{"formula": "an O vacancy near the interface of Al2O3 on Al0.25Ga0.75N(0001)", "case": "2.9 Å into the amorphous Al2O3 from interface 2, the N face, (000-1), of Al0.25Ga0.75N against Al2O3, at a site bonded to 3 Al", "xc": "TASK", "remark": "one site in one model; shallow levels aren't counted; includes a wider rearrangement of the stack; a lower structure may be missing", "equilibrium charge state with EF = E_VBM of Al0.25Ga0.75N [e]": 2, "lowest-energy charge state with the Fermi level at the Al0.25Ga0.75N CBM [e]": 0.00}